DFT results

With hybrid DFT (HSE06), we obtain for a Cd substitutional on Ru (Cd_Ru) in tetragonal O2Ru (P42/mnm) (dopant: Cd, 6.25%) a density of states within about 0.4 eV of the Fermi level of 0.280 states/eV per atom.

With DFT (r2SCAN), we obtain for a neutral Ge-on-Mo antisite (Ge_Mo) in tetragonal GeMoO4 (I41md) (supercell size: 24 atoms) a density of states within about 0.4 eV of the Fermi level of 0.151 states/eV per atom, a spin polarisation near the Fermi level of 97.26 %, a net spin moment of the cell of 6 μB and a largest spin moment on one atom of 1.349 μB.

With optB88-vdW, we obtain for monoclinic Au2Bi2InSb (Cm) a density of states within about 0.4 eV of the Fermi level of 0.404 states/eV per atom.

With DFT (r2SCAN), we obtain for a Bi substitutional on Cr (Bi_Cr) (site 2 of 2) in rhombohedral Cr2MoO6V (R3) (sublattice concentration 1/8) a density of states within about 0.4 eV of the Fermi level of 0.201 states/eV per atom, a spin polarisation near the Fermi level of -98.45 %, a net spin moment of the cell of 1 μB and a largest spin moment on one atom of 2.582 μB.